According to r2SCAN+rVV10, a surface Hf atom (bonded to 5 O, and to O of the adsorbate; 1.2 Å below the adsorbate-free surface's top heavy atom) beside reacted O3 (split into HO2 (with H from the slab, on Hf) and H2NO (with NH2 from the slab, with no bond to the surface)) on aminated monoclinic HfO2(001) with 3.8 × 10¹⁴ cm⁻² bridging NH2 and 3.8 × 10¹⁴ cm⁻² bridging OH (at a coverage of 0.95/nm²) (remark: the surface is metastable, as it has a lower form; other products may be lower) has a d_min(Hf–O) of 1.96 Å, a maximum Hf–O bond length of 2.34 Å and a Hf(surface)-O(adsorbate) bond distance of 2.28 Å.